[rev-vdW-DF2] CH₃NCH₂ on the Si-terminated (111) surface of C54-phase TiSi₂: shortest C-Si distance (adsorbate C, surface Si) = 2.07 Å, shortest C-Ti distance (adsorbate C, surface Ti) = 2.49 Å, shortest N-Si distance (adsorbate N, surface Si) = 1.81 Å, shortest N-Ti distance (adsorbate N, surface Ti) = 2.19 Å, longest C-H bond length in the adsorbate = 1.11 Å, intra-adsorbate C–N bond length = 1.47 Å
[rev-vdW-DF2] CH₃CHCH on Ni/Si-terminated NiSi(111): shortest C-Si distance (adsorbate C, surface Si) = 1.93 Å, intra-adsorbate C–H bond length = 1.10 Å, longest C-C bond length in the adsorbate = 1.55 Å
[rev-vdW-DF2] CH₂CN on Si-terminated CoSi₂(111): shortest C-Si distance (adsorbate C, surface Si) = 2.02 Å, shortest C-Co distance (adsorbate C, surface Co) = 1.94 Å, shortest N-Si distance (adsorbate N, surface Si) = 1.78 Å, shortest N-Co distance (adsorbate N, surface Co) = 2.15 Å, intra-adsorbate C–H bond length = 1.10 Å, C–C bond length in the adsorbate = 1.43 Å
[rev-vdW-DF2] cyclo[CCCHCHCH] adsorbed on Mo/Si-terminated tetragonal MoSi2(110): shortest C-Si distance (adsorbate C, surface Si) = 1.88 Å, shortest C-Mo distance (adsorbate C, surface Mo) = 2.26 Å, longest C-C bond length in the adsorbate = 1.44 Å, intra-adsorbate C–H bond length = 1.09 Å
[rev-vdW-DF2] chain-C6 adsorbed on Si-terminated NiSi2(111), chain-C6: a chain of bare carbon atoms (remark: the surface itself rearranges): shortest C-Si distance (adsorbate C, surface Si) = 1.83 Å, shortest C-Ni distance (adsorbate C, surface Ni) = 2.01 Å, longest C-C bond length in the adsorbate = 1.46 Å